Simulation summary

formula & system & theory & remark & result \\
\hline
amorphous mixed oxide of indium, gallium and zinc in the atomic proportions 1:3:6 & Ga atom (with a share of the trapped electrons; neighbours O at 1.85, 1.90 and 1.91 Å; nearest metal Ga at 2.37 Å; 4.1 Å from the defect) at an O vacancy holding one H (charge -1; as H on metal; the missing O was bonded to 1 Ga and 3 Zn; nearest metals Ga at 1.8 Å, Zn at 1.9 Å, Zn at 2.2 Å, Zn at 2.6 Å and Zn at 3.3 Å) & HSE06 ΔSCF on r2SCAN geometries & not checked against measurements; a learned potential made the glass; metals trap two of the electrons, and in HSE06 such forms are almost never as stable as charge +1; without the cell's charged background, about 0.2 eV higher per unit of positive charge & core-level Ga 2p binding-energy shift (relative to its element's mean in the defect-free film) -0.33 eV \\
atomic F adsorbed on bare diamond(100), with symmetric dimers (2×1) & coverage 0.99 per nm² & r2SCAN+rVV10 & - & net Bader charge on the adsorbate -0.67 e; vacuum level shift on adsorption 0.07 eV; magnitude of the adsorbate's Hirshfeld spin moment 0.01 μB \\
reaction HCl* → Cl* + H* on Si-terminated tetragonal MoSi2(112) precovered with 4.8 Si per nm² & 1.24 nm² cell & harmonic transition-state theory on r2SCAN+rVV10//rev-vdW-DF2 & the same calculation in rev-vdW-DF2 missed its lab check on clean surfaces' barriers; an adsorbed state may be short-lived & log10 of the backward rate constant in s⁻¹ (300 °C, per site at unit coverages) -3.8 \\
C40 niobium disilicide & - & optB88-vdW//rev-vdW-DF2 & - & harmonic enthalpy of formation at 298 K -0.411 eV/atom \\
bond scission of adsorbed SiH2F that gives SiHF* and H* on molybdenum (321) & - & rev-vdW-DF2 & this method missed its lab check & activation barrier from the adsorbed reactant 0.07 eV \\
HfO2(001) (monoclinic, clean surface) & C atom (bonded to H and 2 C) of intact adsorbed acetylacetone (enol), coverage 0.95 per nm² & PBEsol ΔSCF on r2SCAN+rVV10 geometries & its lab check passed, but had no case like this; the surface is metastable, as it has a lower form; at best metastable, as a reacted form is lower; a bond of the surface opens & core-level C 1s binding energy (from the vacuum level of the adsorbate-free surface, calibrated to one measured line) 289.53 eV \\
amorphous InGaZnO4 of low density (5.53 g/cm³) & Zn atom (bonded to 4 O; to 5 O without the defect; 2.66 Å from the defect) at an O vacancy holding one H (charge -1; as H on metal; the missing O was bonded to 1 In, 1 Ga and 2 Zn; nearest metals Ga at 1.9 Å, Zn at 2.0 Å, In at 2.2 Å, Zn at 2.7 Å and Ga at 3.5 Å) & r2SCAN meta-GGA & not checked against measurements; a learned potential made the glass; it may ionize in a larger cell; metals trap two of the electrons, and in HSE06 such forms are almost never as stable as charge +1; without the cell's charged background, about 0.2 eV higher per unit of positive charge; with the core hole its sign may differ & initial-state Zn 1s binding-energy shift (relative to its element's mean in the defect-free film) 0.07 eV; initial-state Zn 1s binding-energy shift (relative to the same atom without the defect) 0.17 eV \\
conversion of aqueous [Pb(H2O)6]²⁺ to [Pb(CH2N5)(H2O)4]⁺ with uptake of one CH2N5⁻ and loss of 2 H2O & ligand, in any protonation state: 5-aminotetrazolate & r2SCAN-D4/SMD//B3LYP-D4 with no outer waters & the same calculation in ωB97M-V/SMD missed its lab check; the method's mean absolute error on like measurements is 8.8 log units & log10 of the binding constant at 25 °C 6.3 \\